First-principles data

## Ag2MgGeS4 (space group I-4, tetragonal), Al on the Ge site (AlGe), defect formation energy minimized over growth conditions
r2SCAN with HSE06 band edges results
defect formation energy at the valence band maximum (q = 0): 1.36 eV
defect formation energy at the valence band maximum (q = -1): 1.61 eV

## Mg2ZnO3 (space group P-3m1, trigonal), small hole polaron
DFT (r2SCAN) results
trapping energy: 0.51 eV
energy level above the valence band maximum: 1.48 eV
lattice deformation energy: 0.97 eV
hopping energy barrier E_hop: 0.12 eV

## Ag2SiS3 (space group P21/c)
DFT (r2SCAN) results
energy above the hull (EAH): 3 meV atom⁻¹
cohesive energy: 3.68 eV/atom
D_calc: 4.38 g cm⁻³
lab value: density 4.3988 g/cm³ (monoclinic, calculated from X-ray cell)

## CaPb3Br8 (space group R-3m, rhombohedral)
hybrid DFT (HSE06) results
calculated monolayer energy gap: 3.95 eV

## Ga7BN8 (space group Cm, monoclinic), N vacancy (VN), Wyckoff position 4b at (0.08, 0.28, 0.53)
r2SCAN with HSE06 band edges results
remark: further charges may be stable
unpaired-spin count for q = +2: 1
unpaired-spin count for q = +1: 0.00
unpaired-spin count for q = 0: 1

## Ce3B2N4(011) (space group Immm, orthorhombic), terminated by a half-occupied layer of Ce over N
DFT (r2SCAN) results
surface energy γ: 1.55 J/m2

## low quartz (silicon dioxide), Mg–vacancy complex (MgSi–VO)
hybrid DFT (HSE06) results
binding energy of the complex (EF = Ev + Eg/2, isolated defects minus complex): 3.00 eV
binding energy of the complex (n-type limit, EF = Ec, isolated defects minus complex): 0.53 eV

## cristobalite-like germanium diselenide (space group I-42d, tetragonal), As on the Ge site (AsGe)
r2SCAN+rVV10 with HSE06 band edges results
(+/0) level relative to the valence band maximum: 1.01 eV
(+/0) level's depth below the conduction band minimum: 1.36 eV
(0/-) level relative to the valence band maximum: 1.12 eV
(0/-) level's depth below the conduction band minimum: 1.25 eV

## SrZr(PO4)2 (space group P-1), Al on Zr's site
r2SCAN with HSE06 band edges results
remark: further charges may be stable
FWHM at room temperature of the luminescence from electron capture by a centre of charge 0: 0.86 eV

## monoclinic Y4Al2O9, native Al interstitial (Al(i)), defect formation energy minimized over growth conditions
r2SCAN with HSE06 band edges results
remark: further charges may be stable
formation energy for EF in the middle of the band gap: -1.81 eV

## CaV1.5Sc0.5O4 (space group P21/c, monoclinic), random mixed crystal
r2SCAN+U results
ΔH_mix: 8.8 meV atom⁻¹
regular-solution coefficient of the mixing energy: 0.165 eV per shared site
D_calc: 4.43 g cm⁻³
relative excess volume V^E/V_Vegard: 0.1 %

## CaAgF3(010) (space group Pnma, orthorhombic), terminated by a half-occupied layer of AgF over F
DFT (r2SCAN) results
surface energy γ: 0.62 J/m2

## SnO1.958Te0.042 (space group P42/mnm), random alloy
DFT (r2SCAN) results
average volume per atom: 12.4 Å³ per atom

## LaRhP(001) (space group I41md, tetragonal), terminated by a half-occupied layer of La over P
DFT (r2SCAN) results
work function: 2.22 eV

## defect chalcopyrite HgAl2Te4(100), terminated by Te over a half-occupied layer of Te and HgAl2, from the bulk band edges
r2SCAN+rVV10 results
electron affinity (EA): 4.47 eV

## NbMn2 (space group P63/mmc), dilute Au solute
DFT (r2SCAN) results
remark: it replaces Mn; with a chemical potential of -0.08 eV for the replaced atom
solution energy relative to the elemental solute: -0.05 eV